Simulation summary

Compound  Space group  Case  Functional  Calculated bandgap energy [eV]  experiment
cubic Y3BePS4  P-43m  -  HSE06  2.5  -
β-trilithium nitride  -  +1.5% isotropic strain within the (10-10) plane  GW (G0W0@PBE)  2.2  unstrained Li3N (P6/mmm): band gap = 2.2 eV (300 K)
beta-copper monoselenide  -  -  r2SCAN  0.0  -
cubic SrTiO3  Pm-3m  -4.5% biaxial strain in the (111) plane  HSE06  3.2  unstrained SrTiO3 (Pm-3m): band gap = 3.2 eV (bulk)